DFT results

Cs3Ge [C2], wavelength: 555, thickness: 200 / r²SCAN / redness a* 1 / yellowness b* -11 / chroma C* 11 / share of sunlight that a flat surface absorbs 71 % / transmittance of daylight through a film 200 nm thick 3 % / width of the hyperbolic range of photon energy 0.00 eV
Mo2C8O2NCl4 [Amm2], wavelength: 633, thickness: 10 / r²SCAN / redness a* 1 / yellowness b* 27 / chroma C* 27 / share of sunlight that a flat surface absorbs 61 % / transmittance of daylight through a film 10 nm thick 95 % / width of the hyperbolic range of photon energy 2.09 eV